Calculated properties

Within r2SCAN, an O atom (bonded to 2 Ga; 2.79 Å from the defect) at an O vacancy holding one H (charge -1; as H on metal; the missing O was bonded to 2 In, 1 Ga and 1 Zn; nearest metals In at 2.1 Å, Zn at 2.1 Å, Ga at 2.3 Å, In at 2.9 Å and Ga at 3.4 Å) in amorphous In-Ga-Zn oxide (In:Ga:Zn = 2:3:1) (remark: not checked against measurements; a learned potential made the glass; it may ionize in a larger cell; metals trap two of the electrons, and in HSE06 such forms are almost never as stable as charge +1; without the cell's charged background, about 0.2 eV higher per unit of positive charge; with the core hole its sign may differ) is found to have an initial-state O 1s core-level binding energy shift relative to the O average in the defect-free film of -0.46 eV and a ΔE_B(O 1s, initial state) with respect to the same site in the defect-free cell of 0.17 eV.
an Al vacancy near the interface of Si3N4 on the polar faces of Al0.25Ga0.75N (Al0.25Ga0.75N side of interface 2, the N-face (000-1) of Al0.25Ga0.75N facing Si3N4, 3.9 Å in, 4 N neighbours) was studied in HSE06 (remark: one site in one model; a metastable level; the defect moves or rebonds away from this site; this method missed its lab check; includes rebonding), where its vertical transition level relative to the valence band maximum of Al0.25Ga0.75N, q = +2 → +1 equals 2.67 eV, its energy gained by relaxing the defect in charge state +1 from the geometry of charge state +2 equals 1.72 eV and its configuration coordinate displacement ΔQ for the +2/+1 transition equals 10.9 amu^½ Å.
Se replacing a dangling-bond N atom whose back-bonds go to two Ga and one Al, near an interface of SiO2 on polar Al0.25Ga0.75N (SiO2/Al0.25Ga0.75N interface 2, nitrogen-polar (000-1) orientation of the Al0.25Ga0.75N, 1.1 Å into the Al0.25Ga0.75N) was studied in HSE06 (remark: one site in one model; its depth differs with its charge), where its net spin moment of the cell at charge +2 equals 0.00 μB, its shortest bond length of the Se atom, to O, charge state +2 equals 1.892 Å and its partial charge of the selenium atom from intrinsic atomic orbitals, charge state +2 equals 0.43 e.
Pd on Dy's site in Dy2O3 (space group Ia-3) (on the 8a site with 6 O neighbours at a mean 2.28 Å) was studied in HSE06, where its nearest-neighbour Pd–O distance, charge state -1 equals 2.31 Å, its palladium displacement from the lattice site in the -1 charge state equals 0.00 Å, its nearest-neighbour Pd–O distance, charge state -2 equals 2.36 Å, its palladium displacement from the lattice site in the -2 charge state equals 0.00 Å, its nearest-neighbour Pd–O distance, charge state -3 equals 2.08 Å and its palladium displacement from the lattice site in the -3 charge state equals 1.28 Å.
Within ωB97M-V//ωB97X-D3(BJ), the reactant complex of the gas-phase protolysis Nb(CH3)3Cl2 + N2H4 → Nb(NH2NH)(CH3)2Cl2 + CH4 (singlet) (remark: not checked against measurements) is found to have a ΔH(298 K) relative to separated reactants of -62.0 kJ mol⁻¹.
Within r2SCAN, an Au(Hf) center in ordered Hf0.5Zr0.5O2 (space group Pc, no. 7) (total spin moment of 1 μB in the 0 charge state and 0 μB in the -1 charge state) (remark: from an extrapolated curve; such barriers missed their lab check, and real ones can be far lower) is found to have a classical electron-capture energy barrier from the crossing of the configuration-coordinate curves, initial charge 0 of 1.72 eV.
An O atom (in CH3O3Zn; bonded to O and Zn; accepting an H bond from O) of the adsorbed product of the step O-ZnMe* + O3 → O-Zn(OOOMe)* (earlier: ZnMe2 binds at O-H and loses Me as CH4) on (101) surface of α-cristobalite SiO2 with a single-silanol density of 4.9 nm⁻² (θ = 0.61 nm⁻²) was studied in r²SCAN+rVV10 (remark: the product may have lower forms), where its d(O–O) equals 1.43 Å, its bond distance R(O–Zn) equals 1.90 Å, its H···A contact length of the accepted hydrogen bond (D = O) equals 1.67 Å and its vertical position with respect to the top non-H surface atom prior to adsorption equals 1.3 Å.
The band of the Si-H stretch of SiH bonded to B and two Si (one mode per cell) at the reacting site after the step BH3(g) + H* → BH2* + H2(g) (at a surface Si atom) on H-covered Si(001)-2×1 (2.4 nm² cell) was studied in rev-vdW-DF2 (remark: not checked against measurements; other bonds also changed, which the equation doesn't show; the product may have lower forms), where its infrared band strength per cell for out-of-plane polarisation equals 8.6 km/mol.